Simulation summary

| Formula | Case | Theory | Remark | Result |
|---|---|---|---|---|
| missing O atom with H added, near the boundary of amorphous Al$_{2}$O$_{3}$ on amorphous SiO$_{2}$ | z = 2.1 Å into amorphous Al$_{2}$O$_{3}$, with z = 0 at interface 1 | HSE | one site in one model; a metastable level; the glass itself may hold the carrier; this method missed its lab check | ε(+1/0) − E$_{VBM}$, a-Al$_{2}$O$_{3}$ 4.96 eV |
| vacant Al site near the boundary between Al$_{2}$O$_{3}$ and Al$_{0.25}$Ga$_{0.75}$N(0001) | 4.1 Å into the Al$_{0.25}$Ga$_{0.75}$N from interface 2 (N-face (000$\bar{1}$) Al$_{0.25}$Ga$_{0.75}$N against Al$_{2}$O$_{3}$), site bonded to 4 N | HSE | one site in one model; this method missed its lab check | ε(-1/-2) − E$_{VBM}$, a-Al$_{2}$O$_{3}$ 3.03 eV; trap depth below the conduction band of amorphous Al$_{2}$O$_{3}$, -1/-2 transition 2.40 eV; -2/-3 trap level above the Al$_{0.25}$Ga$_{0.75}$N valence band edge 2.41 eV; CTL (-2/-3) depth below the Al$_{0.25}$Ga$_{0.75}$N CBM 1.30 eV; ε(-2/-3) − E$_{VBM}$, a-Al$_{2}$O$_{3}$ 3.46 eV; trap depth below the conduction band of amorphous Al$_{2}$O$_{3}$, -2/-3 transition 1.98 eV |